First-principles data

compound  symmetry  functional  result
Ga₂SbTe₄  P4/nnc  r²SCAN+rVV10  average QTAIM charge of Ga 0.69 e; average QTAIM charge of Sb 0.49 e; average QTAIM charge of Te -0.47 e
AlFe₈Y₃  R3m  r²SCAN  average QTAIM charge of Y 1.44 e; average QTAIM charge of Fe -0.56 e; average QTAIM charge of Al 0.19 e
La4ScAg3  Pmmm  r²SCAN  average QTAIM charge of La 1.00 e; average QTAIM charge of Sc 0.10 e; average QTAIM charge of Ag -1.36 e
Al₂GaLa  Ama2  r²SCAN  average QTAIM charge of La 1.30 e; average QTAIM charge of Ga -0.91 e; average QTAIM charge of Al -0.20 e
Ga₅W₂  P4/mbm  r²SCAN  average QTAIM charge of W 0.07 e; average QTAIM charge of Ga -0.03 e
Al₂SrO₄  Pnma  r²SCAN  average QTAIM charge of Sr 1.55 e; average QTAIM charge of Al 2.57 e; average QTAIM charge of O -1.67 e
AgSbF₆  Ia3̄  r²SCAN  average QTAIM charge of Ag 0.89 e; average QTAIM charge of Sb 3.40 e; average QTAIM charge of F -0.71 e
Ba₃Mo₂O₁₈P₄  P1̄  r²SCAN+U  average QTAIM charge of Ba 1.71 e; average QTAIM charge of Mo 2.72 e; average QTAIM charge of P 3.87 e; average QTAIM charge of O -1.45 e
Sc6SeS3  P21/m  r²SCAN  average QTAIM charge of Sc 1.21 e; average QTAIM charge of Se -1.77 e; average QTAIM charge of S -1.84 e
In₄Ag₅  P1̄  r²SCAN  average QTAIM charge of Ag -0.19 e; average QTAIM charge of In 0.24 e
Ba2GaGeN  P21/m  r²SCAN+rVV10  average QTAIM charge of Ba 1.31 e; average QTAIM charge of Ga 0.32 e; average QTAIM charge of Ge -1.24 e; average QTAIM charge of N -1.71 e
Na2In2Te3Se  C2  r²SCAN+rVV10  average QTAIM charge of Na 0.85 e; average QTAIM charge of In 0.94 e; average QTAIM charge of Te -0.85 e; average QTAIM charge of Se -1.02 e
ZnAg₃Mg₄  R3̄m  r²SCAN  average QTAIM charge of Mg 1.55 e; average QTAIM charge of Ag -1.62 e; average QTAIM charge of Zn -1.34 e
CoPtCrO6  C2/c  r²SCAN+U  average QTAIM charge of Co 1.72 e; average QTAIM charge of Pt 1.79 e; average QTAIM charge of Cr 2.05 e; average QTAIM charge of O -0.93 e
Np₃ThCs₄Se₈  R3̄m  r²SCAN+rVV10  average QTAIM charge of Cs 0.75 e; average QTAIM charge of Th 2.16 e; average QTAIM charge of Np 1.75 e; average QTAIM charge of Se -1.30 e
Fe₉NbSc₂  R3̄m  r²SCAN  average QTAIM charge of Sc 1.45 e; average QTAIM charge of Nb 1.06 e; average QTAIM charge of Fe -0.44 e
Au₅Pd₂Ca  Pbam  r²SCAN  average QTAIM charge of Ca 1.39 e; average QTAIM charge of Pd -0.09 e; average QTAIM charge of Au -0.24 e
C₁₀H₁₀ClN₃O₂S  Cc  r²SCAN+rVV10  average QTAIM charge of C 0.13 e; average QTAIM charge of H 0.15 e; average QTAIM charge of O -1.39 e; average QTAIM charge of N -1.03 e; average QTAIM charge of S 3.27 e; average QTAIM charge of Cl -0.14 e
Pr₂₁Fe₈C₁₂Bi₇  Fm3̄m  r²SCAN  average QTAIM charge of Pr 1.45 e; average QTAIM charge of Fe 0.27 e; average QTAIM charge of C -1.68 e; average QTAIM charge of Bi -1.77 e
Ca2ScPd2  P4/mbm  r²SCAN  average QTAIM charge of Ca 1.30 e; average QTAIM charge of Sc 0.88 e; average QTAIM charge of Pd -1.74 e
Cs2RbSnSb2  Ibam  r²SCAN+rVV10  average QTAIM charge of Cs 0.69 e; average QTAIM charge of Rb 0.69 e; average QTAIM charge of Sn 0.21 e; average QTAIM charge of Sb -1.14 e
SnBF₄  P2₁/c  r²SCAN  average QTAIM charge of Sn 0.92 e; average QTAIM charge of B 2.52 e; average QTAIM charge of F -0.86 e
Ga₂AgPdSr  P4/nmm  r²SCAN  average QTAIM charge of Sr 1.42 e; average QTAIM charge of Pd -0.76 e; average QTAIM charge of Ag -0.76 e; average QTAIM charge of Ga 0.05 e
Ga₂SrGe  Pnma  r²SCAN  average QTAIM charge of Sr 1.36 e; average QTAIM charge of Ga -0.37 e; average QTAIM charge of Ge -0.63 e
AlZnAuNb  Pmmm  r²SCAN  average QTAIM charge of Nb 0.67 e; average QTAIM charge of Au -1.55 e; average QTAIM charge of Zn -0.04 e; average QTAIM charge of Al 0.92 e
CoNa₆Se₄  P6₃mc  r²SCAN  average QTAIM charge of Na 0.84 e; average QTAIM charge of Co 0.73 e; average QTAIM charge of Se -1.44 e
Sn₄Ga₃AuBa₂  P4̄m2  r²SCAN  average QTAIM charge of Ba 1.30 e; average QTAIM charge of Au -0.97 e; average QTAIM charge of Ga -0.23 e; average QTAIM charge of Sn -0.23 e
La₃O₄Te  P4/mmm  r²SCAN  average QTAIM charge of La 2.05 e; average QTAIM charge of O -1.34 e; average QTAIM charge of Te -0.80 e
InZnNi₂  Fm3̄m  r²SCAN  average QTAIM charge of Ni -0.31 e; average QTAIM charge of Zn 0.22 e; average QTAIM charge of In 0.39 e
Ti2RuS4  C2/m  r²SCAN  average QTAIM charge of Ti 1.69 e; average QTAIM charge of Ru 0.61 e; average QTAIM charge of S -0.99 e
Y3RuZn  Fmmm  r²SCAN  average QTAIM charge of Y 1.33 e; average QTAIM charge of Ru -2.42 e; average QTAIM charge of Zn -1.58 e
LiNiPO4  Pnma  r²SCAN+U  average QTAIM charge of Li 0.91 e; average QTAIM charge of Ni 1.41 e; average QTAIM charge of P 3.85 e; average QTAIM charge of O -1.54 e